DFT-r2SCAN predicts that Zr2Cu2Ag (P4/mbm, no. 127) has a nearest neighbours (Cu–Cu) of 2.51 Å, a nearest neighbours (Zr–Cu) of 2.68 Å and a nearest neighbours (Cu–Ag) of 2.78 Å.

DFT-r2SCAN predicts that La3Cu7Si4 (C2/m) has a nearest neighbours (Cu–Si) of 2.42 Å, a nearest neighbours (Cu–Cu) of 2.46 Å and a nearest neighbours (La–Cu) of 3.01 Å.

r2SCAN+rVV10 predicts that Mg6IrBi2 (Immm, no. 71) has a nearest neighbours (Mg–Ir) of 2.59 Å and a nearest neighbours (Mg–Bi) of 2.99 Å.

r2SCAN+rVV10 predicts that BNH3F3 (Pbca, no. 61) has a nearest neighbours (N–H) of 1.02 Å and a nearest neighbours (B–F) of 1.39 Å.

r2SCAN+rVV10 predicts that Ra2Ca2Sb2O (I4/mmm, no. 139) has a nearest neighbours (Ca–O) of 2.47 Å, a nearest neighbours (Ra–O) of 2.99 Å and a nearest neighbours (Ca–Sb) of 3.32 Å.

DFT-r2SCAN gives Hf2Nb3Ge4 (Pnma) a nearest neighbours (Ge–Ge) of 2.57 Å, a nearest neighbours (Nb–Ge) of 2.57 Å and a nearest neighbours (Hf–Ge) of 2.76 Å.

r2SCAN+U gives CuMg30NiO32 (P4/mmm, no. 123) a nearest neighbours (Cu–O) of 2.03 Å, a nearest neighbours (Mg–O) of 2.05 Å and a nearest neighbours (Ni–O) of 2.11 Å.

r2SCAN+rVV10 gives Rb2PtS2 (Cmc2_1, no. 36) a nearest neighbours (Pt–S) of 2.37 Å and a nearest neighbours (Rb–S) of 3.24 Å.

DFT-r2SCAN predicts that ScZr2Ru5B2 (P4/mbm) has a nearest neighbours (Ru–B) of 2.20 Å, a nearest neighbours (Sc–Ru) of 2.69 Å and a nearest neighbours (Zr–B) of 2.69 Å.

DFT-r2SCAN gives WRh5Pt2 (I4/mmm, no. 139) a nearest neighbours (Rh–Rh) of 2.66 Å, a nearest neighbours (W–Rh) of 2.66 Å and a nearest neighbours (Pt–Pt) of 2.72 Å.

DFT-r2SCAN gives YCo3Al2 (P6/mmm, no. 191) a nearest neighbours (Co–Al) of 2.42 Å and a nearest neighbours (Y–Al) of 2.99 Å.

DFT-r2SCAN predicts that Fr2OsF6 (P-3m1, no. 164) has a nearest neighbours (Os–F) of 1.95 Å and a nearest neighbours (Fr–F) of 3.23 Å.

r2SCAN+rVV10 gives Ba8AsN4 (C2/m) a nearest neighbours (Ba–N) of 2.64 Å and a nearest neighbours (Ba–As) of 3.23 Å.

DFT-r2SCAN gives Sr2Zn3SnGe4 (P-4m2) a nearest neighbours (Zn–Ge) of 2.50 Å, a nearest neighbours (Sn–Ge) of 2.72 Å and a nearest neighbours (Sr–Ge) of 3.35 Å.

r2SCAN+U+rVV10 predicts that Rb3Hg2NiCl9 (P-3m1, no. 164) has a nearest neighbours (Ni–Cl) of 2.41 Å, a nearest neighbours (Hg–Cl) of 2.62 Å and a nearest neighbours (Rb–Cl) of 3.60 Å.

DFT-r2SCAN gives MoFe4 (I4/m, no. 87) a nearest neighbours (Fe–Fe) of 2.49 Å and a nearest neighbours (Mo–Fe) of 2.56 Å.

DFT-r2SCAN predicts that SrCuMnSe3 (P21/m) has a nearest neighbours (Cu–Se) of 2.43 Å, a nearest neighbours (Mn–Se) of 2.55 Å and a nearest neighbours (Sr–Se) of 3.11 Å.

DFT-r2SCAN gives Na2Ru2O7 (C2/m, no. 12) a nearest neighbours (Ru–O) of 1.74 Å and a nearest neighbours (Na–O) of 2.30 Å.

DFT-r2SCAN gives KBaY(BO3)2 (R3m, no. 160) a nearest neighbours (B–O) of 1.38 Å, a nearest neighbours (Y–O) of 2.24 Å, a nearest neighbours (K–O) of 2.79 Å and a nearest neighbours (Ba–O) of 2.85 Å.

DFT-r2SCAN predicts that Zr5Ti (P-62m, no. 189) has a nearest neighbours (Zr–Zr) of 3.06 Å and a nearest neighbours (Zr–Ti) of 3.08 Å.

r2SCAN+rVV10 predicts that CaZr4Se8 (R-3m) has a nearest neighbours (Zr–Se) of 2.68 Å and a nearest neighbours (Ca–Se) of 2.85 Å.

DFT-r2SCAN gives TaRh6Pt5 (Cmmm, no. 65) a nearest neighbours (Rh–Pt) of 2.67 Å, a nearest neighbours (Ta–Rh) of 2.71 Å and a nearest neighbours (Pt–Pt) of 2.72 Å.

r2SCAN+rVV10 gives Cu2SnSiTe4 (Fmm2, no. 42) a nearest neighbours (Si–Te) of 2.50 Å, a nearest neighbours (Cu–Te) of 2.56 Å and a nearest neighbours (Sn–Te) of 2.98 Å.

r2SCAN+rVV10 predicts that KSrInTe3 (Cmcm, no. 63) has a nearest neighbours (In–Te) of 2.75 Å, a nearest neighbours (Sr–Te) of 3.32 Å and a nearest neighbours (K–Te) of 3.58 Å.